According to r2SCAN, Ta6CrGa2 in P-62m has a maximum ρλ over the transport axes of 26.6 ×10⁻¹⁶ Ω m².
At the r2SCAN level, Mg4AgGa2 in Cmmm shows a maximum ρλ over the transport axes of 14.9 ×10⁻¹⁶ Ω m².
At the r2SCAN level, CaYCu in I4mm shows a maximum ρλ over the transport axes of 18.2 ×10⁻¹⁶ Ω m² and a spin polarization P of the electric current of 8 %.
At the r2SCAN+rVV10 level, RhIrTe4 in P2/m shows a maximum ρλ over the transport axes of 21.4 ×10⁻¹⁶ Ω m².
According to r2SCAN, MgVPd6 in P4/mmm has a maximum ρλ over the transport axes of 23.0 ×10⁻¹⁶ Ω m².
At the r2SCAN level, CaCuAu3 in I4mm shows a maximum ρλ over the transport axes of 16.8 ×10⁻¹⁶ Ω m².
According to r2SCAN, Fe3GaSn2 in P6/mmm has a maximum ρλ over the transport axes of 65.4 ×10⁻¹⁶ Ω m².
At the r2SCAN level, Rb2AgHg in P2_1/m shows a maximum ρλ over the transport axes of 70.5 ×10⁻¹⁶ Ω m².
According to r2SCAN, Sc4PdCuGa2 in R-3m has a maximum ρλ over the transport axes of 19.9 ×10⁻¹⁶ Ω m².
According to r2SCAN, Mn3CoB4 in Pm has a maximum ρλ over the transport axes of 20.7 ×10⁻¹⁶ Ω m² and a spin polarization P of the electric current of 18 %.
At the r2SCAN+U+rVV10 level, Ag6MnBr12 in R-3 shows a maximum ρλ over the transport axes of 122 ×10⁻¹⁶ Ω m² and a spin polarization P of the electric current of -6 %.
According to r2SCAN, MgMo4Rh5 in P4/mmm has a maximum ρλ over the transport axes of 14.3 ×10⁻¹⁶ Ω m².
At the r2SCAN level, Y2MgCu3Ge4 in P-4m2 shows a maximum ρλ over the transport axes of 59.1 ×10⁻¹⁶ Ω m².
At the r2SCAN level, Sr3Ni2Ga9 in Immm shows a maximum ρλ over the transport axes of 33.4 ×10⁻¹⁶ Ω m².
At the r2SCAN level, Sr3LaCu2O8 in Amm2 shows a maximum ρλ over the transport axes of 299 ×10⁻¹⁶ Ω m².
At the r2SCAN level, Tm3Cu4Sn4 in C2/m shows a maximum ρλ over the transport axes of 48.1 ×10⁻¹⁶ Ω m².
According to r2SCAN, Ni2IrB in Cmcm has a maximum ρλ over the transport axes of 11.8 ×10⁻¹⁶ Ω m² and a spin polarization P of the electric current of 13 %.
According to r2SCAN, GdYPt2Ga4 in Amm2 has a maximum ρλ over the transport axes of 22.2 ×10⁻¹⁶ Ω m².
According to r2SCAN, Sc3Mg7 in C2/m has a maximum ρλ over the transport axes of 22.2 ×10⁻¹⁶ Ω m².
At the r2SCAN level, La5Ir2Pt2 in Cmce shows a maximum ρλ over the transport axes of 58.9 ×10⁻¹⁶ Ω m².
According to r2SCAN, ScTaPt6 in P4/mmm has a maximum ρλ over the transport axes of 67.7 ×10⁻¹⁶ Ω m².
At the r2SCAN level, Mg11Pd4Au9 in Cmmm shows a maximum ρλ over the transport axes of 17.0 ×10⁻¹⁶ Ω m².
According to r2SCAN, Ca2MgPt3Ge4 in P-4m2 has a maximum ρλ over the transport axes of 17.5 ×10⁻¹⁶ Ω m².
According to r2SCAN, SrPdIn3 in Pnma has a maximum ρλ over the transport axes of 43.7 ×10⁻¹⁶ Ω m².